First-principles data

rev-vdW-DF2//r2SCAN+rVV10 predicts that the reaction SiH2Br2(g) → SiH2Br* + Br* (dissociative adsorption; SiH2Br goes to the Si rest atom and Br to the Si adatom) at an adatom and the nearest rest atom (bare Si and bare Si) on clean Si(111)-(2×2) with adatoms (1.54 nm² cell) (remark: r2SCAN+rVV10 missed its lab check on barriers; a lower path may exist) has an activation barrier (from the adsorbed state) of 0.34 eV, a transition-state energy (relative to the separated reactants) of -0.15 eV, a reverse barrier of 1.94 eV and an overall barrier (largest rise from any state to a later one) of 0.34 eV.

harmonic transition-state theory on optB88-vdW//rev-vdW-DF2 predicts that HCOOH* → COOH* + H* on Ru(0001) precovered with 0.6 cymene nm⁻² (1.59 nm² cell, cymene: p-cymene) (remark: the same calculation in rev-vdW-DF2 missed its lab check on clean surfaces' barriers; any barrier to entering the layer is left out) has a log10 of the reaction probability per collision from the gas (300 °C, if the layer doesn't block it) of -0.1.

r2SCAN gives anatase-phase TiO2 (space group I41/amd) with 3.12% of the Ti atoms replaced by Sb (9.1×10²⁰ cm⁻³) (periodic array of neutral dopants, at the undoped r2SCAN lattice) (remark: not checked against measurements) a change from spin-orbit coupling in the Fermi level's depth in the band (undoped host with as many electrons in rigid bands) of 0.000 eV.

harmonic transition-state theory on RPBE//rev-vdW-DF2 gives the reaction Ni(dmap)2* → Ni(dmap)* + dmap* on Al/Ni-terminated NiAl(110) precovered with 11.0 H per nm² (1.64 nm² cell, dmap: 1-dimethylamino-2-propoxide) (remark: the barrier may be far too high, as the path may not begin at the reactant's lowest pose; the saddle has no imaginary mode on a rigid slab; the surface itself rearranges; a lower path may have been missed; DFT didn't follow the whole path; may be too fast, as any rise to the separated fragments isn't counted) a log10 of the forward rate constant in s⁻¹ (200 °C) of 5.3, a log10 of the forward rate constant in s⁻¹ (300 °C) of 6.5 and a log10 of the forward rate constant in s⁻¹ (400 °C) of 7.5.

r2SCAN ΔSCF gives an O atom (neighbours Ga at 1.77 Å (which has 4 O), Ga at 1.90 Å (5 O); 3.57 Å from the defect) at an O vacancy holding one H (charge -1; as H on metal; the missing O was bonded to 3 Ga; nearest metals Ga at 1.6 Å, Ga at 2.1 Å, Ga at 2.2 Å, Zn at 3.2 Å and Ga at 3.6 Å) in amorphous Ga-Zn oxide (Ga:Zn = 5:1) (remark: not checked against measurements; a learned potential made the glass; metals trap two of the electrons; without the cell's charged background, about 0.2 eV higher per unit of positive charge) a core-level O 1s binding-energy shift (relative to its element's mean in the defect-free film) of -1.23 eV.

optB88-vdW on rev-vdW-DF2 geometries gives an ordered monolayer of the thiol C12H10S (R-SH → RS* + ½ H2, R = biphenyl-4-yl) on clean Co(0001) (remark: not checked against measurements; a small difference, which magnifies errors) a reaction energy per added molecule (on going from 3.17 to 3.81 per nm², negative if favourable) of -2.4 eV and a reaction energy per added molecule (on going from 3.81 to 4.76 per nm², negative if favourable) of -2.3 eV.

B2GP-PLYP-D3(BJ)//ωB97X-D3(BJ) gives the gas-phase dissociative ionization e⁻ + Hf(OMe)3(OSiMe3) → Hf(OMe)3 + OSiMe3⁺ (rearranged) + 2 e⁻ (remark: not checked against measurements) a thermochemical threshold energy at 0 K of 12.01 eV.

r2SCAN+rVV10 predicts that wurtzite GaN with Zn on 16.7% of the cation sites and Si on 16.7% of the cation sites ((0001) film at 0% biaxial strain, one quasi-random Ga32Zn8Si8N48 cell, uniform polarization reversal through the layered hexagonal structure) has a mean travel of the anions relative to the cations of 1.269 Å and an effective charge of an anion over its travel of -2.97 e.

r2SCAN predicts that Al dissolved in hafnium(IV) carbide (HfC) [Fm-3m] (rich limits set by the pure elements or spontaneous vacancies, ignoring other compounds) (remark: this method missed its lab check; this route is in doubt) has an equilibrium activation energy of diffusion by Hf vacancies, from its most stable site (Hf-rich) of 12.02 eV and an equilibrium activation energy of diffusion by Hf vacancies, from its most stable site (C-rich) of 10.58 eV.

ωB97M-V//ωB97X-D3(BJ) gives the gas-phase dissociation Mg(NHMe)(NEtMe)⁺ → Mg(NEtMe) + NHMe⁺ (rearranged) (remark: not checked against measurements) a dissociation energy at 0 K of 2.11 eV.

r2SCAN on r2SCAN+rVV10 geometries predicts that intact adsorbed HfCl4 on hydroxylated wz-ZnO(0001) (5.6 μ-OH nm⁻²) (coverage 0.92 per nm²) (remark: the slab has an unscreened polarization field; a bond of the surface opens) has a shift of the vacuum level by the adsorbate (relative to the adsorbate-free surface) of 1.96 eV.

HSE06 gives polar orthorhombic (Pca21) ZrO2 with Y on 3.12% of the cation sites and H on 1.56% of the anion sites (stress-free, one quasi-random Zr31YO63H cell) (remark: not checked against measurements) a Hill bulk modulus of 207 GPa and a Hill shear modulus of 106 GPa.

r2SCAN predicts that a Ga atom (bonded to 4 O; 3.22 Å from the defect) at an O vacancy (charge 0; the missing O was bonded to 1 In, 2 Ga and 1 Zn; nearest metals In at 1.6 Å, Ga at 1.6 Å, Ga at 2.7 Å, Zn at 3.1 Å and Ga at 3.2 Å) in amorphous multicomponent oxide with In, Ga and Zn cations in a mole ratio of 3:2:1 (remark: not checked against measurements; a learned potential made the glass; the structure isn't a minimum in HSE06; with the core hole its sign may differ) has an initial-state Ga 1s binding-energy shift (relative to its element's mean in the defect-free film) of -0.31 eV and an initial-state Ga 1s binding-energy shift (relative to the same atom without the defect) of -0.10 eV.

r2SCAN ΔSCF on HSE06 geometries predicts that an N atom (bonded to 1 Al at 1.90 Å and 3 Ga at 1.96 to 1.97 Å; 3.5 Å from the defect's centre; 3.5 Å into the Al0.25Ga0.75N from the interface at the N face (000-1) of Al0.25Ga0.75N) at an N dangling bond (backed by three Ga) with S in place of the N (charge 0; 0.5 Å into the Al0.25Ga0.75N from the interface at the N face (000-1) of Al0.25Ga0.75N) in a stack of Al2O3 on (0001) Al0.25Ga0.75N (remark: atoms' shifts narrowly missed their lab check; one small model of the interface; the glass has partly ordered) has a core-level N 1s binding-energy shift (relative to the same atom without the defect) of 0.09 eV.

harmonic transition-state theory on RPBE//rev-vdW-DF2 gives the reaction Ru(chd)(CO)3* → Ru(cyclo[CH2CHCHCHCHCH])(CO)3* + H* on Al-terminated RuAl(100) precovered with 6.2 CH3 per nm² (1.61 nm² cell, chd: 1,3-cyclohexadiene) (remark: the barrier may be too high, as the path starts above the reactants' lowest state; may be too fast, as any rise to the separated fragments isn't counted; the reactant is unbound in this method, so this means little) a log10 of the forward rate constant in s⁻¹ (200 °C) of -34.1, a log10 of the forward rate constant in s⁻¹ (300 °C) of -26.2 and a log10 of the forward rate constant in s⁻¹ (400 °C) of -20.7.

r2SCAN gives Ge-doped GaSb (F-43m, 2.7×10²⁰ cm⁻³, 1.56% of Ga sites substituted) (periodic array of neutral dopants, at the undoped r2SCAN+rVV10 lattice) (remark: the same calculation in HSE06 missed its lab check) a change from spin-orbit coupling in the optical effective mass (undoped host with as many electrons in rigid bands) of 1 %.

HSE06 on r2SCAN geometries predicts that an In atom (bonded to 5 O; 3.92 Å from the defect) at interstitial H (charge +1; as a hydroxyl; nearest metals Zn at 2.4 Å, In at 2.6 Å, In at 2.7 Å, In at 2.8 Å and In at 3.4 Å) in amorphous multicomponent oxide with In, Ga and Zn cations in a mole ratio of 3:1:1 (remark: such values missed their lab check, which had only other elements; a learned potential made the glass) has a quadrupole coupling C_Q of ¹¹⁵In of 295 MHz.

r2SCAN predicts that Mn substituting for Cu at the coincidence interface of Al-terminated θ-CuAl2(001) with TiN(001) (one solute atom per 0.72 nm², matched at 1:4 surface cells, rotated by 0°, TiN strained by 0.3% and 0.3%) (remark: not checked against measurements; an idealized interface, with no sites tried inside the TiN) has a segregation energy from a substitutional site in bulk CuAl2 (negative if bound) (most stable site) of -0.40 eV.

r2SCAN ΔSCF on r2SCAN+rVV10 geometries gives a Ru atom (in a molecule with no bond to the surface; bonded to 10 C) of intact adsorbed Ru(EtCp)2 on clean MgO(100) (coverage 0.71 per nm²) (remark: its lab check passed, but had no case like this; its calibration, in a metal, may not carry over; less sure for a transition metal in a compound) a core-level Ru 3d5/2 binding energy (from the vacuum level of the adsorbate-free surface, calibrated to one measured line) of 284.87 eV.

B3LYP-D4/C-PCM predicts that the second transition state in the aqueous cleavage of the Si-Si bond of SiH3-SiH3 (a cluster model of silicon) by HF2⁻ (1 further explicit water, etchant at 1 mol/L, associative path; at this point: Si-Si breaks and 2 H transfers) has a Si-Si distance (bond to the leaving group) of 3.556 Å and a magnitude of the imaginary frequency of 1306 cm-1.

r2SCAN+rVV10 predicts that H2Se adsorbate on a bare m-ZrO2(-111) slab (coverage 0.75 per nm², intact) (remark: at best metastable, as a reacted form is lower in r2SCAN+rVV10) has a deformation energy of the surface of 0.18 eV, a deformation energy of the adsorbate of 0.01 eV, an interaction energy of the deformed adsorbate and surface of -0.86 eV, a nonlocal dispersion term of the adsorption energy of -0.23 eV, a zero-point energy change on adsorption of 0.06 eV and a highest harmonic wavenumber of the adsorbate of 2412 cm-1.

r2SCAN predicts that an O atom (bonded to 2 In, 1 Ga and 1 Zn; 3.07 Å from the defect) at an O vacancy (charge +2; the missing O was bonded to 3 In; nearest metals In at 2.3 Å, In at 2.4 Å, In at 2.8 Å, In at 3.6 Å and In at 3.6 Å) in amorphous In-Ga-Zn oxide (In:Ga:Zn = 4:1:1) (remark: such values missed their lab check; a learned potential made the glass; includes a lasting rearrangement of the glass) has a quadrupole coupling C_Q of ¹⁷O of -3.61 MHz and a field-gradient asymmetry η of 0.71.

HSE06 ΔSCF on r2SCAN+rVV10 geometries predicts that a C atom (bonded to 3 H and N; one of 8 alike) of intact adsorbed Hf(NMe2)4 on β-Si3N4(10-10) with 4.5 NH2 and 4.5 NH per nm² (coverage 0.76 per nm²) (remark: its lab check passed, but had no case like this) has a core-level C 1s binding energy (from the vacuum level of the adsorbate-free surface, calibrated to one measured line) of 288.98 eV.

r2SCAN gives a Ga atom (bonded to 4 O; to 5 O without the defect; 1.96 Å from the defect) at an O vacancy (charge +2; the missing O was bonded to 2 In, 1 Ga and 1 Zn; nearest metals In at 1.9 Å, Ga at 2.0 Å, In at 2.6 Å, In at 2.9 Å and Zn at 3.2 Å) in amorphous multicomponent oxide with In, Ga and Zn cations in a mole ratio of 3:1:2 (remark: such values missed their lab check; a learned potential made the glass; includes a lasting rearrangement of the glass) a quadrupole coupling C_Q of ⁷¹Ga of 19.8 MHz and a field-gradient asymmetry η of 0.74.

r2SCAN predicts that W replacing Si at the Ru(0001)/C54 TiSi2(001) coincidence interface (one solute atom per 0.79 nm², matched at 1:3 surface cells, rotated by 29.9°, Ru strained by 2% and 1.4%, with a the shortest axis and c the longest) (remark: not checked against measurements; an idealized interface, with no sites tried inside the Ru; the conductor would break within itself first) has a free-surface segregation energy from a substitutional site in bulk TiSi2 (negative if bound) (solute on the Ru fracture surface) of 0.21 eV.

HSE06 predicts that a near-interface V_As in a pseudomorphic In0.5Al0.5As/In0.5Ga0.5As(001) heterostructure (6.6 Å into the In0.5Ga0.5As from interface 1, at a site bonded to 2 Ga + 2 In) (remark: one site in one model; one charge is only metastable; this method missed its lab check) has a transition level above valence band of In0.5Al0.5As (+2/+1) of -0.35 eV, a transition level below conduction band of In0.5Al0.5As (+2/+1) of 1.69 eV, a transition level above valence band of In0.5Ga0.5As (+1/0) of 0.77 eV, a transition level below conduction band of In0.5Ga0.5As (+1/0) of -0.26 eV, a transition level above valence band of In0.5Al0.5As (+1/0) of 1 eV and a transition level below conduction band of In0.5Al0.5As (+1/0) of 0.34 eV.

B3LYP-D4/C-PCM predicts that the intermediate in the aqueous cleavage of the Si-Si bond of SiH2-SiH2 in the ring SiH2(SiH2)4 (a cluster model of amorphous silicon) by water (3 further explicit waters, in pure water, direct path with no adduct; at this point: with the bond broken and a new group on the center) has a Si-Si distance (bond to the leaving group) of 4.179 Å, a Si-O distance (new bond) of 1.676 Å and an angle between the new bond and the bond to the leaving group of 44 degrees.

HSE06 predicts that an O vacancy near the interface of orthorhombic Hf0.5Zr0.5O2(100) on amorphous Al2O3 (1.0 Å into the amorphous Al2O3 from interface 2, at a site bonded to 2 Al + 1 Zr) (remark: one site in one model; a lower structure may be missing; this method missed its lab check) has a transition level above valence band of orthorhombic Hf0.5Zr0.5O2 (+2/+1) of 3.38 eV, a transition level below conduction band of orthorhombic Hf0.5Zr0.5O2 (+2/+1) of 2.19 eV, a transition level above valence band of amorphous Al2O3 (+2/+1) of 2.94 eV and a transition level below conduction band of amorphous Al2O3 (+2/+1) of 2.49 eV.

r2SCAN predicts that an O vacancy near the interface of SiO2 on Si(110) (0.7 Å into the amorphous SiO2 from interface 1, at a site bonded to 2 Si, Fermi level at the VBM of Si, against O2 molecules) (remark: one site in one model; not checked against measurements) has a formation energy (charge 0) of 5.06 eV.

r2SCAN gives a freestanding (0001) thin film (t = 0.72 nm) of tantalum(III) nitride (TaN) [P-6m2] (5 atomic layers, both faces Ta-terminated, with 6.7 H atoms/nm² adsorbed in an ordered layer on the top face, in a competing nonmagnetic state) (remark: functionals differ widely on its moments; not relaxed again in its lowest spin state; the magnetic state may be spurious) a relative energy per 11-atom cell (above its spin state with moments of up to 0.17 μB that sum to 0.35 μB) of 0.006 eV.

LC-ωPBE predicts that a germanium dangling bond with three silicon neighbors near the interface between SiO2 and relaxed Si0.75Ge0.25(001) (0.5 Å into the Si0.75Ge0.25 from interface 2, total charge 0, reaction: Ge• + NH3 → Ge-NH2 + H) (remark: one path at one site in one model; the bonds that change differ from those named; the released atom ends up bonded, not free; an end point may not be fully relaxed; not checked against measurements) has an energy of the transition state relative to the neutral dangling bond alone and NH3 in the gas of 2.02 eV.

rev-vdW-DF2 gives the transition state for O penetration into the Ir(100) surface (1.7 O atoms/nm², between its most stable site up to 2.15 Å deep and that 2.15 to 4.3 Å deep) (remark: the real surface reconstructs, unlike this one; the saddle leads to a state with a displaced host atom) a height of O above the clean surface's top atoms of -1.16 Å, a distance from O to the nearest Ir of 1.98 Å and a Bader charge of O of -0.79 e.